First-principles data

At the r2SCAN meta-GGA level, Al2Mo3Nb3 (R32) shows an electron-phonon resistivity at 300 K of 118.2 uOhm cm.
According to r2SCAN meta-GGA, Mo5W2 (R-3m) has an electron-phonon resistivity at 300 K of 6.2 uOhm cm.
According to r2SCAN meta-GGA, SnInAg5 (P21/m) has an electron-phonon resistivity at 300 K of 10.9 uOhm cm.
According to r2SCAN meta-GGA, ZrSc2N3 (C2/m) has an electron-phonon resistivity at 300 K of 11.1 uOhm cm.
According to DFT (PBEsol), Li3Cu2Zn4 (P-3m1) has an electron-phonon resistivity at 300 K of 6.8 uOhm cm.
At the r2SCAN meta-GGA level, Ga2Nb3 (P4/mbm) shows an electron-phonon resistivity at 300 K of 18.8 uOhm cm.
According to r2SCAN meta-GGA, SnLa4Te3 (P2/c) has an electron-phonon resistivity at 300 K of 31.3 uOhm cm.
At the r2SCAN meta-GGA level, AlZr4N3 (P63/mmc) shows an electron-phonon resistivity at 300 K of 63.6 uOhm cm.
According to r2SCAN meta-GGA, LiCu2Se2 (P-4m2) has an electron-phonon resistivity at 300 K of 39.5 uOhm cm.
According to r2SCAN meta-GGA, TlCdSr (C2/m) has an electron-phonon resistivity at 300 K of 42.1 uOhm cm.
According to DFT (PBEsol), ε-TiO has an electron-phonon resistivity at 300 K of 23.7 uOhm cm. Experiment gives TiO (B1, Fm-3m) a resistivity of 285 μΩ cm (298 K).
According to r2SCAN meta-GGA, MoGeSi (P4/nmm) has an electron-phonon resistivity at 300 K of 20.0 uOhm cm.